DFT results

| Compound | Symmetry | Case | Functional | Remark | Result |
|---|---|---|---|---|---|
| Ga7AlP6As2 | Cmm2 | Te substituting for As, 1 in 4 | SevenNet-l3i5+D3(BJ) (machine-learned potential) | - | substitution energy 0.3 eV |
| BaRhPtIn2 | #129 | neutral Pt vacancy defect (VPt), 30-atom host supercell, chemical potentials taken from the elemental phases | HSE06 | doubtful: it includes the strain energy of another functional's geometry | defect formation energy 1.9 eV |
| C2BiO3 | #12 | neutral C vacancy defect (VC), 36-atom host supercell, chemical potentials taken from the elemental phases | rev-vdW-DF2 | - | defect formation energy 0.6 eV |
| In6AlSb7 | #119 | - | r2SCAN | - | lattice constant a 4.594 Å; lattice constant c 45.53 Å |